Computed values

| formula | case | functional | remark | log10 of the rate constant of the reaction from the adsorbed state in s⁻¹ (250 °C) |
|---|---|---|---|---|
| OH-terminated amorphous SiO2 (4.1 OH nm⁻²) | reaction [CH3O3S]* + Ru(EtCp)2 → EtCp* + [CH3O3S]Ru(EtCp) (Ru(EtCp)2 = bis(ethylcyclopentadienyl)ruthenium) at a full inhibitor layer of methanesulfonic acid (bound by MeSO3H + OH* → CH3SO3* + H2O; 3.4 per nm²), less one molecule per cell,, cell footprint 1.45 nm², gas pressure set to 10 Pa | transition-state theory on ωB97M-V//r2SCAN+rVV10 | not checked against measurements; from a constrained structure, not a true saddle; one patch of a glass that a learned potential made; the constraint may raise the top; the slab has a lower form; with estimated vibrations | -27.3 |